interfacial boron impurity on silicon lattice sites, Er₃Si₅(11-21) on Si(001), 1.69×10¹⁴ cm⁻² by r²SCAN (remark: another sort of site lies lower; a lone dopant may differ; an idealized interface; this method failed its lab check) => energy relative to the main interface site (in place of Si, in the interior of Si) 0.70 eV, energy relative to the main interface site (in place of Si, in the seventh atomic layer of Si) 0.63 eV, energy relative to the main interface site (in place of Si, in the third atomic layer of Si) 0.35 eV, energy relative to the main interface site (in place of Si, in the first atomic layer of Si) 0.19 eV, energy relative to the main interface site (in place of Si, in the first atomic layer of Er3Si5) 0.20 eV, energy relative to the main interface site (in place of Si, in the second atomic layer of Er3Si5) 0.14 eV
a-SiO₂/largely crystalline HfO₂ with a dipole layer of mixed oxide, 75% Sr plus 25% Ta by r2SCAN with HSE06's opening (remark: a learned potential made the glass) => theoretical slab gap 4.779 eV